First-principles data

With ωB97M-V//r2SCAN+rVV10, we obtain for GaEt3 adsorbed on hydroxylated α-Al2O3(0001), with 15.3 bridging OH per nm² (associative (non-dissociative) adsorption at 0.73 nm⁻²) (remark: not checked against measurements) an Ead (negative values indicate attraction to the surface) of -1.33 eV.
With PBEsol on HSE06 geometries, we obtain for substitutional manganese on the gallium site (MnGa) in gallium mononitride (GaN) (charge -1, spin 5/2, about C3v symmetry, nucleus: Ga with 4 N at 1.95 Å, 5.18 Å from the atom with the most spin) a ⁶⁹Ga quadrupolar coupling constant CQ of -1.58 MHz and an integrated spin magnetization in the atom's Voronoi volume of 0.002 electrons.